First-principles data

At the DFT-r2SCAN level, CsCu4TeSe2 [P4/nmm] shows a volume per atom of 22 Å³ per atom.
At the DFT-r2SCAN level, cubic BaPdGa [P2_13, #198] shows a volume per atom of 27 Å³ per atom.
According to DFT-r2SCAN, tetragonal Sc2Rh3Si5 [P4/mnc, #128] has a volume per atom of 15 Å³ per atom.
At the DFT-r2SCAN level, Pt3P2 [Pccn] shows a volume per atom of 16 Å³ per atom.
According to r2SCAN+rVV10, rhombohedral CaHgO2 [R-3m, #166] has a volume per atom of 17 Å³ per atom.
According to DFT-r2SCAN, rhombohedral Ca4PdO6 [R-3c, #167] has a volume per atom of 13 Å³ per atom.
According to r2SCAN+rVV10, cubic Pa3PbB [Pm-3m, #221] has a volume per atom of 23 Å³ per atom.
At the r2SCAN+rVV10 level, MgGaCl3 [R-3] shows a volume per atom of 26 Å³ per atom.